| Compound | Space group | Theory | Volume [A^3/atom] |
|---|---|---|---|
| Ti2Mn3Al | P63/mmc | r2SCAN meta-GGA | 14.6 |
| rhombohedral AuPtMn₂Sb₂ | R3m, No. 160 | r2SCAN meta-GGA | 21.0 |